Q: What does DFT-r2SCAN give for Rb2ZrCl2I4 (space group C2/m) (+1.5% biaxial strain in the (001) plane)?
A: The total energy per atom referenced to zero strain is 1.484 meV atom⁻¹ and the average in-plane normal stress (+ tensile, − compressive) is 0.390 GPa.

Task: estimate the rSCAN result for Cu2Al2SSe3 (space group C2).
Answer: average volume per atom 20.7 Å³/atom